{"formula": "Lu3Ru2Ge3", "sg": "Cmcm, #63", "xc": "r²SCAN", "bulk modulus B0 [GPa]": 120}